DFT results

r2SCAN predicts that a Ga atom (neighbours O at 1.82, 1.83 and 1.86 Å; nearest metal Ga at 3.03 Å; 1.84 Å from the defect) with the most spin in its sphere at an O vacancy (charge +1; the missing O was bonded to 3 Ga; nearest metals Ga at 1.7 Å, Ga at 1.8 Å, Ga at 1.9 Å, Zn at 3.5 Å and Zn at 3.5 Å) in amorphous In-Ga-Zn oxide (In:Ga:Zn = 1:3:2) (remark: not checked against measurements; a learned potential made the glass; this method's Ga and In couplings were 30 to 70% too small in two measured radicals; the isotropic part lacks core polarization; this form is never the stable one in HSE06) has an isotropic ⁶⁹Ga hyperfine coupling of 1027 MHz, a principal ⁶⁹Ga hyperfine value (smallest in size) of 967 MHz, a principal ⁶⁹Ga hyperfine value (middle in size) of 969 MHz and a principal ⁶⁹Ga hyperfine value (largest in size) of 1145 MHz.
r2SCAN gives a Ga atom (neighbours O at 1.81, 1.82 and 1.87 Å; nearest metal Ga at 2.74 Å; 1.84 Å from the defect) at an O vacancy (charge +1; the missing O was bonded to 3 Ga; nearest metals Ga at 1.8 Å, Ga at 2.2 Å, Ga at 2.4 Å, Ga at 3.4 Å and Ga at 3.5 Å) in amorphous InGaO_x (In/Ga = 1/5) (remark: not checked against measurements; a learned potential made the glass; this method's Ga and In couplings were 30 to 70% too small in two measured radicals; the isotropic part lacks core polarization; this form is never the stable one in HSE06) an isotropic ⁶⁹Ga hyperfine coupling of 677 MHz, a principal ⁶⁹Ga hyperfine value (smallest in size) of 623 MHz, a principal ⁶⁹Ga hyperfine value (middle in size) of 626 MHz and a principal ⁶⁹Ga hyperfine value (largest in size) of 782 MHz.
HSE06 on r2SCAN geometries predicts that a Ga atom (neighbours O at 1.86, 1.88 and 1.89 Å; nearest metal Ga at 2.92 Å; 1.85 Å from the defect) with the most spin in its sphere at an O vacancy (charge +1; the missing O was bonded to 3 Ga; nearest metals Ga at 1.8 Å, Ga at 1.8 Å, Ga at 1.9 Å, Ga at 3.4 Å and Ga at 3.5 Å) in Ga2O3 in the amorphous state (remark: not checked against measurements; a learned potential made the glass; this method's Ga and In couplings were 30 to 70% too small in two measured radicals; the isotropic part lacks core polarization; this form is never the stable one in HSE06) has an isotropic ⁶⁹Ga hyperfine coupling of 2562 MHz, a principal ⁶⁹Ga hyperfine value (smallest in size) of 2485 MHz, a principal ⁶⁹Ga hyperfine value (middle in size) of 2486 MHz and a principal ⁶⁹Ga hyperfine value (largest in size) of 2716 MHz.
LAK on r2SCAN geometries gives a Ga atom (neighbours O at 1.83, 1.85, 1.86 and 1.88 Å; nearest metal Zn at 2.83 Å; 2.54 Å from the defect) at interstitial H (charge 0; as H on metal; nearest metals Zn at 1.8 Å, Ga at 2.5 Å, Ga at 2.6 Å, Ga at 2.8 Å and Zn at 2.9 Å) in amorphous InGaZnO4 (remark: a learned potential made the glass; the structure isn't a minimum in HSE06; the isotropic part lacks core polarization; this form is never the stable one in HSE06) an isotropic ⁶⁹Ga hyperfine coupling of -35.7 MHz, a principal ⁶⁹Ga hyperfine value (smallest in size) of -34.7 MHz, a principal ⁶⁹Ga hyperfine value (middle in size) of -35.4 MHz and a principal ⁶⁹Ga hyperfine value (largest in size) of -37.1 MHz.
LAK on r2SCAN geometries gives a Ga atom (neighbours O at 1.83, 1.84, 1.85 and 1.89 Å; nearest metal Zn at 3.00 Å; 3.2 Å from the defect) at interstitial H (charge 0; as H on metal; nearest metals Zn at 1.7 Å, Zn at 1.8 Å, Ga at 3.2 Å, Ga at 3.3 Å and Ga at 3.3 Å) in amorphous GaZnO_x (Ga/Zn = 1/1) (remark: a learned potential made the glass; the structure isn't a minimum in HSE06; the isotropic part lacks core polarization; this form is never the stable one in HSE06) an isotropic ⁶⁹Ga hyperfine coupling of -30.4 MHz, a principal ⁶⁹Ga hyperfine value (smallest in size) of -29.0 MHz, a principal ⁶⁹Ga hyperfine value (middle in size) of -30.7 MHz and a principal ⁶⁹Ga hyperfine value (largest in size) of -31.4 MHz.
HSE06 on r2SCAN geometries gives a Ga atom (neighbours O at 1.91, 1.91, 1.94, 1.98 and 2.00 Å; nearest metal Ga at 2.91 Å; 4.72 Å from the defect) at an O vacancy (charge +1; the missing O was bonded to 3 Ga; nearest metals Ga at 1.8 Å, Ga at 2.0 Å, Ga at 2.2 Å, Ga at 3.1 Å and Zn at 3.1 Å) in amorphous 1:4:1 indium-gallium-zinc oxide (remark: not checked against measurements; a learned potential made the glass; it may ionize in a larger cell; this method's Ga and In couplings were 30 to 70% too small in two measured radicals; the isotropic part lacks core polarization; this form is never the stable one in HSE06) an isotropic ⁶⁹Ga hyperfine coupling of 162 MHz, a principal ⁶⁹Ga hyperfine value (smallest in size) of 158 MHz, a principal ⁶⁹Ga hyperfine value (middle in size) of 158 MHz and a principal ⁶⁹Ga hyperfine value (largest in size) of 169 MHz.
LAK on r2SCAN geometries predicts that the metal with the most spin at an O vacancy holding one H (charge 0; with one electron trapped on metals) in amorphous GaZnO_x (Ga/Zn = 2/1) (remark: not checked against measurements; a learned potential made the glass; the isotropic part lacks core polarization; such forms are almost never the stable ones; some sites may ionize in a larger cell) has an isotropic ⁶⁹Ga hyperfine coupling (mean over 13 sites where that is Ga) of 2269 MHz, an isotropic ⁶⁹Ga hyperfine coupling (lowest of 13 sites where that is Ga) of 1044 MHz, an isotropic ⁶⁹Ga hyperfine coupling (highest of 13 sites where that is Ga) of 3894 MHz and a scatter (1σ) of the isotropic ⁶⁹Ga hyperfine coupling (over 13 sites where that is Ga) of 988 MHz.
HSE06 on r2SCAN geometries predicts that a Ga atom (neighbours O at 1.80, 1.85 and 1.89 Å; nearest metal Ga at 2.59 Å; 1.95 Å from the defect) with the most spin in its sphere at an O vacancy holding one H (charge 0; as H on metal; the missing O was bonded to 3 Ga; nearest metals Ga at 1.9 Å, Ga at 1.9 Å, Ga at 2.0 Å, Ga at 3.6 Å and Zn at 3.7 Å) in amorphous Ga-Zn oxide (Ga:Zn = 5:1) (remark: not checked against measurements; a learned potential made the glass; this method's Ga and In couplings were 30 to 70% too small in two measured radicals; the isotropic part lacks core polarization; this form is never the stable one in HSE06) has an isotropic ⁶⁹Ga hyperfine coupling of 1260 MHz, a principal ⁶⁹Ga hyperfine value (smallest in size) of 1201 MHz, a principal ⁶⁹Ga hyperfine value (middle in size) of 1204 MHz and a principal ⁶⁹Ga hyperfine value (largest in size) of 1374 MHz.
LAK on r2SCAN geometries predicts that a Ga atom (neighbours O at 1.83, 1.83, 1.85 and 1.89 Å; nearest metal Zn at 2.84 Å; 3.99 Å from the defect) at an O vacancy (charge +1; the missing O was bonded to 4 Zn; nearest metals Zn at 1.8 Å, Zn at 2.4 Å, Zn at 2.5 Å, Zn at 2.5 Å and Ga at 3.2 Å) in amorphous GaZnO_x (Ga/Zn = 1/2) (remark: not checked against measurements; a learned potential made the glass; the isotropic part lacks core polarization; this form is never the stable one in HSE06) has an isotropic ⁶⁹Ga hyperfine coupling of 31.4 MHz, a principal ⁶⁹Ga hyperfine value (smallest in size) of 30.0 MHz, a principal ⁶⁹Ga hyperfine value (middle in size) of 30.2 MHz and a principal ⁶⁹Ga hyperfine value (largest in size) of 34.0 MHz.
LAK on r2SCAN geometries gives a Ga atom (neighbours O at 1.83, 1.84 and 1.92 Å; nearest metal Ga at 2.95 Å; 1.56 Å from the defect) with the most spin in its sphere at an O vacancy (charge +1; the missing O was bonded to 2 Ga and 1 Zn; nearest metals Ga at 1.5 Å, Ga at 1.6 Å, Zn at 3.0 Å, Zn at 3.1 Å and Zn at 3.5 Å) in amorphous In-Ga-Zn oxide (In:Ga:Zn = 1:3:6) (remark: not checked against measurements; a learned potential made the glass; the isotropic part lacks core polarization; this form is never the stable one in HSE06) an isotropic ⁶⁹Ga hyperfine coupling of 1517 MHz, a principal ⁶⁹Ga hyperfine value (smallest in size) of 1455 MHz, a principal ⁶⁹Ga hyperfine value (middle in size) of 1457 MHz and a principal ⁶⁹Ga hyperfine value (largest in size) of 1638 MHz.